1. transition state in the aqueous cleavage of the Hf-N bond of Hf(OH)3-NH2 (a cluster model of the oxidised surface of a nitride of Hf) by OH⁻, 3 further explicit waters, etchant at 1 mol/L, hydrolysis; at this point: Hf-N breaks: ωB97M-V/SMD//B3LYP-D4 Wiberg bond index (WBI) for the Hf-N bond to the departing group 0.09, intrinsic atomic orbital partial charge on the central hafnium atom 1.71 e, charge of the departing N atom in the intrinsic atomic orbital basis -0.84 e
2. first intermediate in the aqueous cleavage of the Hf-N bond of Hf(OH)3-NH2 (a cluster model of the oxidised surface of a nitride of Hf) by HF2⁻, 3 further explicit waters, etchant at 1 mol/L, a path on which the metal first binds the new group; at this point: with the bond whole and a new group other than water on the metal: ωB97M-V/SMD//B3LYP-D4 Wiberg bond index (WBI) for the Hf-N bond to the departing group 0.32, intrinsic atomic orbital partial charge on the central hafnium atom 1.74 e, charge of the departing N atom in the intrinsic atomic orbital basis -0.80 e, Wiberg bond index (WBI) for the new Hf-F bond 0.61
3. first intermediate in the aqueous cleavage of the Hf-N bond of Hf(OH)3-NHHf(OH)3 (a cluster model of the oxidised surface of a nitride of Hf) by H2O2 (keeping its O-O bond), 3 further explicit waters, etchant at 1 mol/L, a path on which the metal first binds the new group; at this point: with the bond whole and a new group other than water on the metal: ωB97M-V/SMD//B3LYP-D4 Wiberg bond index (WBI) for the Hf-N bond to the departing group 0.39, intrinsic atomic orbital partial charge on the central hafnium atom 1.68 e, charge of the departing N atom in the intrinsic atomic orbital basis -0.98 e
4. first transition state in the aqueous cleavage of the Hf-N bond of Hf(OH)3-NHHf(OH)3 (a cluster model of the oxidised surface of a nitride of Hf) by HF with H3O⁺, 3 further explicit waters, etchant at 1 mol/L, its parts already together, a path on which the metal first binds the new group; at this point: Hf-F forms: ωB97M-V/SMD//B3LYP-D4 Wiberg bond index (WBI) for the Hf-N bond to the departing group 0.50, intrinsic atomic orbital partial charge on the central hafnium atom 1.76 e, charge of the departing N atom in the intrinsic atomic orbital basis -0.96 e, Wiberg index of the developing Hf···F bond 0.10
5. third transition state in the aqueous cleavage of the Hf-N bond of Hf(NH2)3-NHHf(NH2)3 (a cluster model of a nitrogen-rich nitride of Hf) by H3PO4, 3 further explicit waters, etchant at 1 mol/L, a path on which the metal first binds the new group; at this point: Hf-O forms: ωB97M-V/SMD//B3LYP-D4 Wiberg bond index (WBI) for the Hf-N bond to the departing group 0.55, intrinsic atomic orbital partial charge on the central hafnium atom 1.69 e, charge of the departing N atom in the intrinsic atomic orbital basis -0.94 e, Wiberg index of the developing Hf···O bond 0.07
6. fourth transition state in the aqueous cleavage of the Hf-N bond of Hf(OH)3-NH2 (a cluster model of the oxidised surface of a nitride of Hf) by H2O2 (keeping its O-O bond), 3 further explicit waters, etchant at 1 mol/L, a path on which the metal first binds the new group; at this point: Hf-N breaks: ωB97M-V/SMD//B3LYP-D4 Wiberg bond index (WBI) for the Hf-N bond to the departing group 0.08, intrinsic atomic orbital partial charge on the central hafnium atom 1.71 e, charge of the departing N atom in the intrinsic atomic orbital basis -0.84 e
7. water-solvated Hf(OH)₃-NH₂, before any attack on the bond shown by the dash, its lowest tautomer has a proton moved: ωB97M-V/SMD//B3LYP-D4 Wiberg bond index (WBI) for the Hf-N bond to the departing group 0.41, intrinsic atomic orbital partial charge on the central hafnium atom 1.76 e, charge of the departing N atom in the intrinsic atomic orbital basis -0.81 e, HOMO energy -10.236 eV, ε_LUMO (orbital may be diffuse) 0.649 eV
8. aqueous Hf(NH2)3-NHHf(NH2)3, before any attack on the bond shown by the dash: ωB97M-V/SMD//B3LYP-D4 Wiberg bond index (WBI) for the Hf-N bond to the departing group 0.91, intrinsic atomic orbital partial charge on the central hafnium atom 1.60 e, charge of the departing N atom in the intrinsic atomic orbital basis -1.07 e, HOMO energy -8.891 eV, ε_LUMO (orbital may be diffuse) 0.683 eV